Compound	System	Theory	Remark	Initial-state In 1s binding-energy shift (relative to its element's mean in the defect-free film) [eV]	Initial-state In 1s binding-energy shift (relative to the same atom without the defect) [eV]
amorphous InGaZnO4 of low density (5.53 g/cm³)	In atom (bonded to 5 O; to 6 O without the defect; 2.40 Å from the defect) at an O vacancy (charge +2; the missing O was bonded to 2 In and 1 Ga; nearest metals In at 2.2 Å, Ga at 2.3 Å, In at 2.4 Å, In at 3.3 Å and Ga at 3.6 Å)	r2SCAN meta-GGA	not checked against measurements; a learned potential made the glass; without the cell's charged background, about 0.2 eV higher per unit of positive charge; with the core hole its sign may differ	0.14	0.30